1. Cd3Mg2Se2Te3 in Imm2: r2SCAN electron effective mass m* 0.15 m0
2. Sr3Ta2O8 in R-3m: mBEEF electron effective mass m* 0.46 m0